When Mn2FeRuO6 [R3, no. 146] (start: r²SCAN) is calculated with DFT (r²SCAN), the band gap of the r2SCAN run from which G0W0 starts is 0.33 eV. When perovskite CaMnO3 [Pnma, no. 62] (start: r²SCAN) is calculated with DFT (r²SCAN), the band gap of the r2SCAN run from which G0W0 starts is 1.36 eV. When YbSiN2 [P21/c, no. 14] is calculated with derived from DFT (r²SCAN), the band gap of the r2SCAN run from which G0W0 starts is 0.91 eV. When Ag2ReCl6 [P-31m, no. 162] (start: r²SCAN) is calculated with DFT (r²SCAN), the band gap of the r2SCAN run from which G0W0 starts is 1.46 eV. When Na8MgIn6TiS16 [R-3m, no. 166] (start: r²SCAN) is calculated with derived from DFT (r²SCAN), the band gap of the r2SCAN run from which G0W0 starts is 0.47 eV. When BaAg2SiS4 [I-42m] is calculated with derived from DFT (r²SCAN), the band gap of the r2SCAN run from which G0W0 starts is 1.42 eV. We ran derived from DFT (r²SCAN) on BaS3O9 [C2, no. 5] and found that its band gap of the r2SCAN run from which G0W0 starts is 2.92 eV. When K8SrCaW4ReO20(AsO4) [P1, no. 1] is calculated with derived from DFT (r²SCAN), the band gap of the r2SCAN run from which G0W0 starts is 2.83 eV. When calcite-type VBO3 (start: r²SCAN) is calculated with DFT (r²SCAN), the band gap of the r2SCAN run from which G0W0 starts is 0.40 eV. We ran DFT (r²SCAN) on Mg5Ni2O8 [Immm, no. 71] (start: r²SCAN) and found that its band gap of the r2SCAN run from which G0W0 starts is 0.88 eV. When Ba8In6O17 [C2/m, no. 12] is calculated with derived from DFT (r²SCAN), the band gap of the r2SCAN run from which G0W0 starts is 0.93 eV. When LTO La2CuO4 (start: r²SCAN) is calculated with DFT (r²SCAN), the band gap of the r2SCAN run from which G0W0 starts is 0.94 eV. When HgNi3O4 [P-3m1] (start: r²SCAN) is calculated with DFT (r²SCAN), the band gap of the r2SCAN run from which G0W0 starts is 0.75 eV. When cubic K2SiF6 [Fm-3m, no. 225] is calculated with derived from DFT (r²SCAN), the band gap of the r2SCAN run from which G0W0 starts is 8.60 eV. We ran derived from DFT (r²SCAN) on Cs3RbPb2Sn2 [C2] (start: r²SCAN) and found that its band gap of the r2SCAN run from which G0W0 starts is 0.99 eV. We ran DFT (r²SCAN) on Sr2BiFeO6 [P21/m, no. 11] and found that its band gap of the r2SCAN run from which G0W0 starts is 1.11 eV. When K2TbNb5O15 [P4/mbm, no. 127] is calculated with derived from DFT (r²SCAN) (remark: 4f levels left out), the band gap of the r2SCAN run from which G0W0 starts is 2.43 eV. We ran DFT (r²SCAN) on Mn3Fe4F18 [I-43m, no. 217] (start: r²SCAN) and found that its band gap of the r2SCAN run from which G0W0 starts is 1.81 eV.